Computed values

crystal; case; method; remark; theoretical mean energy of the minority-spin Ge s level in the gap (above the valence band edge) [eV]; theoretical bottom of the minority-spin Ge s level in the gap (above the valence band edge) [eV]; theoretical top of the minority-spin Ge s level in the gap (above the valence band edge) [eV]; filling of the minority-spin Ge s level in the gap [%]; share on Ge of the minority-spin Ge s level in the gap [%]
heavily Ge-doped AlN (P6₃mc) at a doping level of 6.7×10²⁰ cm⁻³ (1.39% of Al replaced); neutral dopants in a periodic supercell, undoped r2SCAN lattice parameters, without SOC; TASK on r²SCAN geometries; not checked against measurements; 5.29; 5.14; 5.34; 0.0; 36